Q: What does optB88-vdW on rev-vdW-DF2 geometries give for an ordered monolayer of the carboxylic acid C12H24O2 (R-COOH → RCOO* + ½ H2, R = undecyl) on bare Ru(0001) substrate (5.29 molecules per nm², 1 per cell) (remark: not checked against measurements; noisy by about 0.05 eV)?
A: The work function of the bare surface is 5.31 eV.

Task: estimate the RPBE on r2SCAN+rVV10 geometries result for isolated Rh atom on a suspended pristine 1T-PtS2 monolayer (remark: not checked against measurements; may not be converged).
Answer: energy barrier for passing through the monolayer from its lowest-energy site 2.47 eV

Task: estimate the r2SCAN on r2SCAN+rVV10 geometries result for beta-Si3N4 (10-10) (clean surface).
Answer: electronic contribution to the out-of-plane dielectric constant at a thin slab's midplane 4.0

Task: estimate the r2SCAN+rVV10 result for an O atom (in a molecule with no bond to the surface; bonded to H and C; accepting an H bond from O, donating an H bond to O) of intact adsorbed iPrOH on (101) surface of α-cristobalite SiO2 bearing 2.4 trimethylsiloxy and 2.4 OH groups per square nanometer (coverage 0.61 per nm²) (remark: one of several forms of this termination).
Answer: r(O-H) 0.97 Å, r(O-C) 1.44 Å, H···A hydrogen-bond length (accepted from O) 1.71 Å, H-bond distance between its own H and the accepting O atom 2.05 Å and vertical offset Δz from the highest non-H atom of the pre-adsorption surface -1.8 Å

Q: What does B3LYP-D4/C-PCM with no outer waters give for [Fe(NH3)6]³⁺(aq) (octahedral, doublet)?
A: The length of the N–H bond to the most positive H atom is 1.026 Å, the zero-point energy correction is 627.6 kJ/mol, the harmonic vibrational frequency for symmetric stretching of the bonds to iron is 467 cm⁻¹ and the ligancy of Fe is 6.

Task: estimate the ωB97X-D3(BJ) result for the transition state of the gas-phase protolysis Ir(C2H4)2Cp + HI → Ir(C2H4)2I + CpH (singlet path).
Answer: bond-forming H···C distance 1.19 Å and H–C Mayer bond order (forming bond) 0.73

Task: estimate the LAK on r2SCAN geometries result for a Zn atom (neighbours O at 1.88, 1.90, 2.03 and 2.07 Å; nearest metal Zn at 2.86 Å; 2.54 Å from the defect) at an O vacancy (charge +1; the missing O was bonded to 2 Ga and 2 Zn; nearest metals Ga at 1.8 Å, Zn at 2.1 Å, Ga at 2.4 Å, Zn at 2.5 Å and Ga at 3.4 Å) in amorphous ternary oxide containing gallium and zinc in a mole ratio of 2 to 1 (remark: a learned potential made the glass; this form is never the stable one in HSE06).
Answer: atomic s spin population ρ_s in the PAW sphere -0.003 electrons, p spin population ρ_p inside the atom's PAW sphere -0.002 electrons and d-orbital spin population in the atom's PAW sphere 0.006 electrons

Task: estimate the rev-vdW-DF2//r2SCAN+rVV10 result for TiCl4 bound to hydroxylated bixbyite-phase Y2O3(111), areal density of bridging OH 3.1/nm² (coverage 0.52 per nm², reacted: split into TiCl3 (on O and Y) and Cl (on Y), 1 Ti-Cl bond opened) (remark: not checked against measurements; other products may be lower).
Answer: reactive adsorption energy from the gas (negative if exothermic) -4.30 eV

Q: What does r2SCAN give for Cu migration by the interstitial mechanism in Ta2N (space group P-31m)?
A: The net atomic charge of Cu from Bader analysis, lowest-energy state is -0.99 e, the μ(Cu) in the lowest-energy state is 0.0 μ_B, the ΔV_rel (ground state) is 11.3 Å³, the d_min(Cu-Ta) in the lowest-energy configuration is 2.35 Å and the d_min(Cu-N) in the lowest-energy configuration is 2.55 Å.

Task: estimate the r2SCAN+rVV10//rev-vdW-DF2 result for SiH(ads) → H(ads) + Si(ads) over Mo(110) at 7.1 nm⁻² SiCl precoverage (1.12 nm² cell) (remark: not checked against measurements).
Answer: reaction energy for separately adsorbed reactants and products 0.78 eV

Q: What does r2SCAN on r2SCAN+rVV10 geometries give for an N atom (bonded to 2 C and Sn, and to Si of the surface) of intact adsorbed Sn(NMe2)4 on clean Si(100)-p(2×2) surface with asymmetric dimers (coverage 0.85 per nm²) (remark: at best metastable, as a reacted form is lower)?
A: The ground-state Bader charge of N is -1.41 e, the Q_Bader of N (final state, incl. core-hole charge) is -1.28 e and the ΔN_Bader of the adsorbate (core-hole state minus ground state, overestimates charge transfer) is 0.26.

Task: estimate the rev-vdW-DF2 result for CH2CCH2 adsorbed on the N-terminated (10-11) surface of ε-TaN.
Answer: shortest interfacial C–Ta bond, adsorbate C to surface Ta 2.19 Å, shortest interfacial H–Ta bond, adsorbate H to surface Ta 2.13 Å, largest C-H bond length inside the adsorbate 1.14 Å and longest intra-adsorbate C-C bond length 1.49 Å

Q: What does r2SCAN+SOC give for HgPPt5 (space group P4/mmm) (r2SCAN structure)?
A: The ballistic-limit conductance per cross-sectional area, current crossing the (001) plane is 0.375 ×10¹⁵ S/m², the ballistic-limit conductance per cross-sectional area, current crossing the (100) plane is 0.445 ×10¹⁵ S/m², the ballistic-limit conductance per cross-sectional area, current crossing the (110) plane is 0.443 ×10¹⁵ S/m², the ballistic-limit conductance per cross-sectional area, current crossing the (101) plane is 0.441 ×10¹⁵ S/m² and the ballistic-limit conductance per cross-sectional area, current crossing the (111) plane is 0.446 ×10¹⁵ S/m².

Q: What does r2SCAN ΔSCF give for the O atom (of those within 4 Å) whose 1s level changes most at an O vacancy (charge +2) in amorphous In-Ga-Zn oxide (In:Ga:Zn = 1:3:2) (remark: not checked against measurements; a learned potential made the glass; without the cell's charged background, about 0.2 eV higher per unit of positive charge; some sites include a lasting rearrangement of the glass)?
A: The O 1s XPS binding-energy shift from the element's mean in the defect-free film (19-site average) is 0.32 eV, the O 1s BE shift vs. the defect-free film's O mean (lowest of 19 sites) is -0.66 eV, the highest O 1s core-level shift among 19 sites, relative to the mean O 1s binding energy of the defect-free film is 0.90 eV, the relative O 1s binding energy (O mean in the defect-free film set to zero), mean across the 5 sites with 2 Ga + 1 Zn coordination is -0.02 eV, the O 1s core-level shift (CLS) averaged over the 3 sites with 3 Ga as bonded neighbours and referenced to the mean O binding energy in the defect-free film is 0.44 eV and the relative O 1s binding energy (O mean in the defect-free film set to zero), mean across the 3 sites with 1 In + 2 Ga coordination is 0.50 eV.

Q: What does ωB97M-V without VV10//ωB97X-D3(BJ) give for gaseous RhBr (name: rhodium monobromide) (remark: not checked against measurements)?
A: The mean static electronic polarizability ⟨α⟩ is 9.38 Å³.

Task: estimate the r2SCAN+rVV10 result for CH4 on chlorinated monoclinic HfO2(-111) with 2.3 terminal and 6.9 bridging Cl per nm² (coverage 0.76 per nm², intact).
Answer: adsorbate net charge from Bader analysis 0.00 e and vacuum level shift upon adsorption -0.04 eV